Calculated properties

crystal & system & method & remark & result \\
\hline
polar o-Hf₀.₇₅Zr₀.₂₅O₂ with 3.12% of the cations replaced by Ca and 1.56% of the O sites left vacant as compensation & zero stress, one Hf₂₃Zr₈CaO₆₃ special quasirandom structure (SQS) & HSE & not checked against measurements & a lattice parameter 5.254 Å; b-axis lattice constant 5.044 Å; unit-cell dimension along the c axis 5.086 Å \\
polar orthorhombic (Pca21) Hf0.25Zr0.75O2 with La on 12.5% of the cation sites and compensating vacancies on 3.12% of the O sites & stress-free, one quasi-random Zr21Hf7La4O62 cell & HSE & not checked against measurements; the polar phase is strongly distorted & a lattice parameter 5.277 Å; b-axis lattice constant 5.129 Å; unit-cell dimension along the c axis 5.187 Å \\
zinc-blende-type BeO alloyed with Mg at a cation fraction of 4.17% & zero stress, one Be₄₆Mg₂O₄₈ special quasirandom structure (SQS) & r²SCAN & not checked against measurements & a lattice parameter 3.830 Å \\
Ruddlesden-Popper Sr5Ti4O13 with 1 La for Sr and 1 Na for Sr in 2 formula units & lowest arrangement found, stress-free, space group C2, the ideal Ruddlesden-Popper cell's axes a ≤ b & DFT-LDA & not checked against measurements; its symmetry isn't settled & unit cell parameter a 3.831 Å; b-axis length 3.831 Å; length of lattice vector c 35.684 Å; V/f.u. 261.81 Å3; mean metal–anion–metal bridging angle between octahedra 170.1 degrees \\
(001)-oriented BaTiO₃/BaSnO₃ perovskite superlattice & 2 and 2 cation planes in turn, stress-free, space group Amm2, pseudocubic axes a ≤ b & r²SCAN+rVV10 & not checked against measurements & unit cell parameter a 4.092 Å; b-axis length 4.092 Å; length of lattice vector c 4.028 Å; V/f.u. 67.46 Å3; mean metal–anion–metal bridging angle between octahedra 175.2 degrees; largest departure of a unit-cell angle from 90° 0.2 degrees \\
Al₀.₆₇Sc₀.₃₃N:Ca,Si (8.33 and 8.33 cat%, respectively), layered hexagonal structure with the layers fixed flat & zero stress, one Al₂₄Sc₁₆Si₄Ca₄N₄₈ special quasirandom structure (SQS) & GGA-PBEsol & not checked against measurements & a lattice parameter 3.505 Å; unit-cell dimension along the c axis 4.284 Å \\
perovskite-type SrZrO₃ with 2 Na on the Sr sublattice and 1 vacancy on the O sublattice per 8 formula units & most stable configuration found, stress-free, Pm symmetry, pseudocubic setting (a ≤ b ≤ c) & r²SCAN+rVV10 & not checked against measurements & unit cell parameter a 4.066 Å; b-axis length 4.084 Å; length of lattice vector c 4.111 Å; V/f.u. 68.25 Å3; mean metal–anion–metal bridging angle between octahedra 155.1 degrees; largest departure of a unit-cell angle from 90° 0.5 degrees \\
polar orthorhombic (Pca21) Hf₀.₅Zr₀.₅O₂ with La on 6.25% of the cation sites and Ta on 6.25% of the cation sites & (001) film, in-plane biaxial strain +2%, a single quasi-random Hf₁₄Zr₁₄La₂Ta₂O₆₄ configuration & GGA-PBEsol & not checked against measurements & a lattice parameter 5.368 Å; b-axis lattice constant 5.173 Å; unit-cell dimension along the c axis 5.032 Å \\
cubic rocksalt (B1) AlN with gallium and gadolinium substituting 8.33% and 8.33% of the cations, respectively & zero stress, one Al₄₀Ga₄Gd₄N₄₈ special quasirandom structure (SQS) & r²SCAN+rVV10 & not checked against measurements & a lattice parameter 4.163 Å \\
perovskite SrZrO3 with 6 Sn for Zr in 8 formula units & one quasi-random cell, stress-free, space group P21/m, pseudocubic axes a ≤ b ≤ c & DFT-LDA & not checked against measurements & unit cell parameter a 4.017 Å; b-axis length 4.019 Å; length of lattice vector c 4.021 Å; V/f.u. 64.90 Å3; mean metal–anion–metal bridging angle between octahedra 155.8 degrees; largest departure of a unit-cell angle from 90° 0.3 degrees \\
Y/Mo co-substituted anatase TiO₂ with 2 Y and 1 Mo on the Ti sublattice per 16 f.u. & space group P1, fully optimized lattice, most stable atomic arrangement found, axes referred to ideal anatase with a ≤ b & DFT-LDA & not checked against measurements & unit cell parameter a 3.771 Å; b-axis length 3.794 Å; length of lattice vector c 9.853 Å; V/f.u. 35.24 Å3; largest departure of a unit-cell angle from 90° 0.3 degrees \\
rock salt Al0.67Sc0.33N with P on 2.08% of the anion sites & zero stress, one Al₃₂Sc₁₆PN₄₇ special quasirandom structure (SQS) & r²SCAN & not checked against measurements & a lattice parameter 4.245 Å \\
scandium-doped zinc blende Zn₀.₆₇Mg₀.₃₃O, 8.33% of cation sites, with vacancy compensation on 4.17% of cation sites & zero stress, one Zn₂₆Mg₁₆Sc₄O₄₈ special quasirandom structure (SQS) & r²SCAN & not checked against measurements & a lattice parameter 4.584 Å \\
cubic rocksalt (B1) GaN with magnesium and tungsten substituting 12.5% and 4.17% of the cations, respectively & zero stress, one Ga₄₀Mg₆W₂N₄₈ special quasirandom structure (SQS) & r²SCAN+rVV10 & not checked against measurements & a lattice parameter 4.239 Å \\
zinc-blende-type ZnO alloyed with Mn at a cation fraction of 8.33% & zero stress, one Zn₄₄Mn₄O₄₈ special quasirandom structure (SQS) & DFT-LDA & not checked against measurements & a lattice parameter 4.502 Å \\
GaN:Mg,Ge (8.33 and 8.33 cat%, respectively), layered hexagonal structure with the layers fixed flat & zero stress, one Ga₄₀Mg₄Ge₄N₄₈ special quasirandom structure (SQS) & DFT-LDA & not checked against measurements & a lattice parameter 3.300 Å; unit-cell dimension along the c axis 4.600 Å \\
rs-Zn₀.₆₇Mg₀.₃₃O with 4.17% Si and 4.17% charge-compensating vacancies on the cation sites & zero stress, one Zn₂₈Mg₁₆Si₂O₄₈ special quasirandom structure (SQS) & DFT-LDA & not checked against measurements & a lattice parameter 4.180 Å \\
GaN:Sr,Sn (4.17 and 4.17 cat%, respectively), layered hexagonal structure with the layers fixed flat & zero stress, one Ga₄₄Sr₂Sn₂N₄₈ special quasirandom structure (SQS) & DFT-LDA & not checked against measurements & a lattice parameter 3.333 Å; unit-cell dimension along the c axis 4.694 Å \\
Al₀.₆₇Sc₀.₃₃N:Ca,Ti (4.17 and 4.17 cat%, respectively), layered hexagonal structure with the layers fixed flat & zero stress, one Al₂₈Sc₁₆Ti₂Ca₂N₄₈ special quasirandom structure (SQS) & r²SCAN+rVV10 & not checked against measurements & a lattice parameter 3.471 Å; unit-cell dimension along the c axis 4.303 Å \\
P-substituted zinc blende Al₀.₆₇Sc₀.₃₃N (4.17% of anion sites) & zero stress, one Al₃₂Sc₁₆P₂N₄₆ special quasirandom structure (SQS) & DFT-LDA & not checked against measurements & a lattice parameter 4.537 Å \\
layered hexagonal ZnS doped with 33.3 cat% Mg, held flat & zero stress, one Zn₃₂Mg₁₆S₄₈ special quasirandom structure (SQS) & r²SCAN & not checked against measurements & a lattice parameter 4.061 Å; unit-cell dimension along the c axis 5.650 Å \\
polar orthorhombic (Pca21) ZrO2 with Ba on 6.25% of the cation sites and Ta on 12.5% of the cation sites & stress-free, one quasi-random Zr26Ta4Ba2O64 cell & DFT-LDA & not checked against measurements & a lattice parameter 5.242 Å; b-axis lattice constant 5.052 Å; unit-cell dimension along the c axis 5.049 Å \\
wurtzite ZnO with Mn on 4.17% of the cation sites & stress-free, one quasi-random Zn46Mn2O48 cell & r²SCAN & not checked against measurements & a lattice parameter 3.241 Å; unit-cell dimension along the c axis 5.220 Å \\
perovskite-type CaTiO₃ in which neodymium replaces 2 of the calcium atoms and aluminum replaces 2 of the titanium atoms in 8 formula units & single SQS cell, stress σ = 0, SG Pm, pseudocubic setting with a ≤ b ≤ c & r²SCAN+rVV10 & not checked against measurements & unit cell parameter a 3.795 Å; b-axis length 3.800 Å; length of lattice vector c 3.804 Å; V/f.u. 54.86 Å3 \\
LaLuO₃ crystallized in a perovskite lattice & epitaxial (110) film, in-plane biaxial strain of +2%, orthorhombic Pnma, pseudocubic cell with a ≤ b & GGA-PBEsol & not checked against measurements & unit cell parameter a 4.128 Å; b-axis length 4.128 Å; length of lattice vector c 4.221 Å; V/f.u. 71.84 Å3; mean metal–anion–metal bridging angle between octahedra 142.2 degrees; largest departure of a unit-cell angle from 90° 2.6 degrees \\
layered hexagonal (held flat) AlN with Mg on 25% of the cation sites and Hf on 25% of the cation sites, with the dopants confined to every second basal plane & supercell of Al₂₄Mg₁₂Hf₁₂N₄₈, σ_ij = 0 for all components & GGA-PBEsol & not checked against measurements & a lattice parameter 3.496 Å; unit-cell dimension along the c axis 4.347 Å \\
polar orthorhombic (Pca21) HfO₂ with Mg on 3.12% of the cation sites and W on 3.12% of the cation sites & zero stress, one Hf₃₀MgWO₆₄ special quasirandom structure (SQS) & r²SCAN+rVV10 & not checked against measurements & a lattice parameter 5.226 Å; b-axis lattice constant 5.009 Å; unit-cell dimension along the c axis 5.039 Å \\
layered hexagonal (held flat) AlN with Ca on 16.7% of the cation sites and Hf on 16.7% of the cation sites & clamped to the wurtzite phase's (0001) plane at -1% biaxial strain, one quasi-random Al32Ca8Hf8N48 cell & GGA-PBEsol & not checked against measurements & a lattice parameter 3.270 Å; unit-cell dimension along the c axis 4.659 Å \\
AlN:Zn,Ti (8.33 and 8.33 cat%, respectively), layered hexagonal structure with the layers fixed flat & epitaxially strained to the (0001) plane of the wurtzite phase at -2% biaxial strain, single Al₄₀Zn₄Ti₄N₄₈ SQS & GGA-PBEsol & not checked against measurements & a lattice parameter 3.082 Å; unit-cell dimension along the c axis 4.578 Å \\
rutile TiO2 with 1 In for Ti and 1 Sb for Ti in 16 formula units & lowest arrangement found, stress-free, space group P1, the ideal rutile cell's axes a ≤ b & r²SCAN+rVV10 & not checked against measurements; the rutile cell can't hold a distortion that may lower it & unit cell parameter a 4.611 Å; b-axis length 4.612 Å; length of lattice vector c 2.985 Å; V/f.u. 31.74 Å3 \\
wurtzite GaN with Be on 4.17% of the cation sites and Hf on 4.17% of the cation sites & stress-free, one quasi-random Ga44Be2Hf2N48 cell & r²SCAN+rVV10 & not checked against measurements & a lattice parameter 3.179 Å; unit-cell dimension along the c axis 5.163 Å \\
perovskite-type BaZrO₃ with 1 Ca on the Zr sublattice and 1 vacancy on the O sublattice per 8 formula units & most stable configuration found, stress-free, Pm symmetry, pseudocubic setting (a ≤ b ≤ c) & DFT-LDA & not checked against measurements & unit cell parameter a 4.142 Å; b-axis length 4.155 Å; length of lattice vector c 4.178 Å; V/f.u. 71.91 Å3; mean metal–anion–metal bridging angle between octahedra 167.9 degrees; largest departure of a unit-cell angle from 90° 0.2 degrees \\